DFT results

a (010)-oriented monoclinic SrCF surface [C2/m, monoclinic] (8.1 Å thick layer) was studied in HSE06, where its IP equals 5.5 eV.

Within rev-vdW-DF2, a freestanding sheet of Sb4STe5 (remark: doubtful) is found to have an IP of 5.1 eV.

The (11-20) surface of Ga3B2NP4 [R3m] (6.9 Å film) was studied in optPBE-vdW, where its IP equals 5.5 eV.

Within r2SCAN, a (010)-oriented monoclinic AuLiS2 surface [C2/m, monoclinic] (12.4 Å thick layer) is found to have an IP of 4.9 eV.

A sheet of Mo3Re2S7Te3 [Cm] (1 layer) was studied in r2SCAN+D3(BJ) (remark: doubtful), where its IP equals 5.2 eV.

a (11-20)-oriented rhombohedral In5NP3As surface [R3m, rhombohedral] (6.1 Å thick layer) was studied in HSE06, where its IP equals 5.6 eV.

a (11-20)-oriented rhombohedral PdBa2Se surface [R-3m, rhombohedral] (4.6 Å thick layer) was studied in mBEEF, where its IP equals 3.6 eV.

Within r2SCAN-L, a (110)-oriented monoclinic Zr3Sn2Se8 surface [C2/m, monoclinic] (20.0 Å thick layer) is found to have an IP of 5.3 eV.

A freestanding sheet of rhombohedral AlCl3 [R-3, rhombohedral] (1-layer-thick film) was studied in rev-vdW-DF2, where its IP equals 8.1 eV.

The (010) surface of CdSnAsSb [Cc] (9.0 Å film) was studied in PBEsol, where its IP equals 4.8 eV.

Within N12-SX, a (010)-oriented monoclinic Zn3Hg2Se3Te2 surface [Cm, monoclinic] (8.5 Å thick layer) is found to have an IP of 5.6 eV.

Within N12-SX, the (001) surface of SrLa2SnO6 [P21/c] (6.0 Å film) is found to have an IP of 6.1 eV.

a (010)-oriented monoclinic FeAsTe surface [P21/c, monoclinic] (9.1 Å thick layer) was studied in r2SCAN, where its IP equals 5.2 eV.

Within PBEsol, the (010) surface of TlGeI3 [Pnma] (6.5 Å film) is found to have an IP of 5.9 eV.

Within HSE06, a (110)-oriented cubic BaSiF6 surface [Fm-3m, cubic] (15.1 Å thick layer) is found to have an IP of 8.9 eV.

The (010) surface of Bi2InS4Cl [C2/m] (5.8 Å film) was studied in LDA, where its IP equals 5.6 eV.

Within revTPSS, a (010)-oriented monoclinic Pb6Se5Te surface [C2/m, monoclinic] (13.1 Å thick layer) is found to have an IP of 4.7 eV.

A freestanding sheet of PtHfS3Se was studied in PBEsol (remark: doubtful), where its IP equals 6.1 eV.

Within HLE16, the (100) surface of LaCuS2 [Pnma] (14.3 Å film) is found to have an IP of 6.8 eV.

a (110)-oriented tetragonal Al2PAs surface [I-42d, tetragonal] (9.8 Å thick layer) was studied in HSE06, where its IP equals 6.0 eV.

a (11-20)-oriented rhombohedral KBrF6 surface [R-3m, rhombohedral] (11.5 Å thick layer) was studied in PBEsol, where its IP equals 8.4 eV.

Within HSE06, a (001)-oriented monoclinic GeTe2 surface [C2/c, monoclinic] (11.5 Å thick layer) (remark: doubtful: this k-mesh is coarse for a metal) is found to have an IP of 5.8 eV.

a (100)-oriented tetragonal TaAgO3 surface [P4/mbm, tetragonal] (5.5 Å thick layer) was studied in mTASK, where its IP equals 5.6 eV.

a (100)-oriented tetragonal TlHgCl surface [P4/nmm, tetragonal] (6.5 Å thick layer) was studied in WC, where its IP equals 5.5 eV.

Within HSE06, a (11-20)-oriented trigonal BiGaCsH surface [P3m1, trigonal] (6.8 Å thick layer) is found to have an IP of 3.9 eV.

Within PBEsol, a (010)-oriented orthorhombic ZnBeS2 surface [Pmn21, orthorhombic] (21.7 Å thick layer) is found to have an IP of 6.0 eV.

Within HSE06, the (110) surface of K3NbSe2Te2 [Fmm2] (16.2 Å film) is found to have an IP of 5.6 eV.

Within r2SCAN+D3(BJ)-ATM, a freestanding sheet of orthorhombic ScOBr [Pmmn, orthorhombic] (3-layer slab) is found to have an IP of 7.6 eV.

Within PBEsol, a film, in (11-20) orientation, of CaBa4Te5 (thickness ≈ 10 Å, indexed as {110} in the underlying cubic cell, Sr substituted for the outermost Ba) is found to have an IP of 4.4 eV.

Within HISS+SOC, a (100)-oriented tetragonal BiAgBa surface [P4/nmm, tetragonal] (12.4 Å thick layer) is found to have an IP of 3.2 eV.

Within r2SCAN, a freestanding sheet of TiBr2 is found to have an IP of 4.5 eV.

a (100)-oriented orthorhombic MnInF3 surface [Ama2, orthorhombic] (6.1 Å thick layer) was studied in PBEsol (remark: not the ground state), where its IP equals 4.9 eV.